Simulation summary

intermetallic CoAu5, (101) slab, ~11 Å slab cut parallel to {331} of the cubic parent structure, with Ni occupying the outermost Au sites by DFT-PBEsol → calculated band gap Eg 0.00 eV
tetragonal intermetallic Ni4InSn6 in I-42m, tetragonal, (100) slab, film thickness 10.1 Å by BEEF-vdW → calculated band gap Eg 0.00 eV
Heusler PrAu2In by hybrid DFT (HSE06) → calculated band gap Eg 0.00 eV
monoclinic Bi2Sb2Se3Te3 in P2/m, monoclinic by HISS+SOC (remark: doubtful: the gap is so narrow that the bands may be crossed or inverted) → calculated band gap Eg 0.13 eV
rhombohedral LaYBiTe (lanthanum yttrium bismuth telluride) in R3m, rhombohedral, (11-20) slab, film thickness 4.5 Å by DFT (LDA) → calculated band gap Eg 0.00 eV
tetragonal La4Ni6Pt2SiGe7 in I-42m, tetragonal by hybrid DFT (HSE06) → calculated band gap Eg 0.00 eV
monoclinic In5As2Sb3 in Cm, monoclinic, (010) slab, film thickness 4.5 Å by hybrid DFT (HSE06) → calculated band gap Eg 1.79 eV; vs expt.: bulk InAs0.4Sb0.6 (alloy, F-43m): optical gap = 0.1 eV (298 K, approximate composition of gap minimum; may be raised by Moss-Burstein shift, optical absorption)
trigonal TaAlN2 (tantalum aluminum nitride) in P3m1, trigonal by HSEsol → calculated band gap Eg 0.00 eV